DFT results

At the LDA level, the (100) surface of BaSrSi4 in I-4m2 (9.0 Å film) shows a DOS within ~0.2 eV of EF of 0.398 states/eV per atom.

According to LDA, LiBiO3 in R-3 has a Voigt–Reuss–Hill shear modulus of 32.16 GPa, a Young's modulus (Voigt–Reuss–Hill average) of 85.08 GPa, an elastic modulus C11 of 176.6 GPa, an elastic modulus C12 of 87.13 GPa, an elastic modulus C13 of 35.11 GPa and an elastic modulus C33 of 101.2 GPa.

At the PW91 level, delafossite CuRhO2(11-20) surface in R-3m (9.2 Å film) (remark: doubtful: the gap is so narrow that the bands may be crossed or inverted) shows a calculated minimum direct band gap of 0.085 eV.

According to PBE, CuGaSSe in P3m1 has a lowest Γ-point phonon frequency excluding acoustic modes (imaginary reported as negative) of 51.32 cm^-1.

According to PBEsol, the (100) surface of Ti2SeS in Imm2 (6.6 Å film) has an E_vac − E_CBM of 3.85 eV.

According to PBEsol, ordered Sn0.5Ge0.5Te in Cm has a length of lattice vector a of 7.436 Å, a b lattice parameter of 4.295 Å, a unit-cell parameter c of 7.527 Å, a density of 6.543 g/cm^3, a mean nearest-neighbour distance of 2.929 Å and an angle between the a and c axes of the conventional cell of 109.5 °.

According to PBE+D3(BJ), a Si dopant on an Al site in ordered AlSb0.5As0.5 in P-4m2 (1 in 16) has a substitution energy E_sub of 1.60 eV.

According to LDA, a neutral Ni monovacancy (site 1 of 3) in Ti4PtNi3Si4 in Pm (24-atom cell) has a DOS within ~0.4 eV of EF of 0.613 states/eV per atom.